1. quartz (SiO₂) in P3₂21, No. 154, C substituting for Si next to a native O interstitial, charge -1, spin 1/2, about C1 symmetry, nucleus: O with 1 C at 1.32 Å and 1 Si at 1.84 Å, part of the defect, 2.17 Å from the atom with the most spin: r²SCAN on HSE06 geometries (remark: this charge is never the stable one; in a test radical the isotropic part was over 25% off the all-electron value) isotropic ¹⁷O hyperfine coupling a -37.8 MHz, axial ¹⁷O hyperfine coupling b (A∥ = a + 2b) -31.6 MHz
2. alpha-Al₂O₃ in R-3c, No. 167, F substituting for O next to H in an interstitial position, charge +1, spin 1/2, about C1 symmetry, nucleus: O with 4 Al at 1.87 to 1.97 Å and 1 H at 2.06 Å, 2.06 Å from the atom with the most spin: r²SCAN on HSE06 geometries (remark: this charge is never the stable one; in a test radical the isotropic part was over 25% off the all-electron value) isotropic ¹⁷O hyperfine coupling a -37.9 MHz, axial ¹⁷O hyperfine coupling b (A∥ = a + 2b) -8.99 MHz
3. monoclinic HfO₂, S substituting for O, charge -1, spin 1/2, on the O site with 3 Hf at a mean 2.08 Å, about C1 symmetry, nucleus: O with 4 Hf at 2.13 to 2.27 Å, 2.14 Å from the atom with the most spin: HSE06 isotropic ¹⁷O hyperfine coupling a 0.60 MHz, axial ¹⁷O hyperfine coupling b (A∥ = a + 2b) -6.16 MHz, quadrupole coupling eQVzz/h of ¹⁷O -0.35 MHz, field-gradient asymmetry η 0.55, net spin on the atom (in its Voronoi cell) 0.075 electrons, net p spin on the atom (in its PAW sphere) 0.014 electrons
4. wurtzite ZnO in P63mc, Cu on Zn's site next to F on O's site, charge +1, spin 1/2, about Cs symmetry, nucleus: O with 4 Zn at 1.97 to 1.98 Å, 5.05 Å from the atom with the most spin: HSE06 isotropic ¹⁷O hyperfine coupling a -1.36 MHz, axial ¹⁷O hyperfine coupling b (A∥ = a + 2b) -0.64 MHz, quadrupole coupling eQVzz/h of ¹⁷O -0.41 MHz, field-gradient asymmetry η 0.08, net spin on the atom (in its Voronoi cell) 0.003 electrons, net p spin on the atom (in its PAW sphere) 0.003 electrons
5. bixbyite In₂O₃ in Ia-3, No. 206, Ca substituting for In, charge 0, spin 1/2, on the In site with 6 O at a mean 2.18 Å, about C1 symmetry, nucleus: O with 2 In at 2.16 to 2.23 Å and 1 Ca at 2.42 Å, with the most spin: r²SCAN on HSE06 geometries (remark: a lower, rearranged state exists; in a test radical the isotropic part was over 25% off the all-electron value) isotropic ¹⁷O hyperfine coupling a -75.6 MHz, axial ¹⁷O hyperfine coupling b (A∥ = a + 2b) -97.6 MHz
6. hafnium zirconium oxide HfZrO₄ in Pc, No. 7, C substituting for O, polar orthorhombic phase, Hf and Zr in alternate (001) planes, charge +1, spin 1/2, on the O site with 2 Hf and 2 Zr at a mean 2.19 Å, about C1 symmetry, nucleus: O with 2 Hf at 2.13 to 2.23 Å and 2 Zr at 2.15 to 2.24 Å, 2.79 Å from the atom with the most spin: PBEsol on HSE06 geometries (remark: this charge is never the stable one) isotropic ¹⁷O hyperfine coupling a -6.92 MHz, axial ¹⁷O hyperfine coupling b (A∥ = a + 2b) -3.01 MHz, quadrupole coupling eQVzz/h of ¹⁷O -1.10 MHz, net spin on the atom (in its Voronoi cell) 0.021 electrons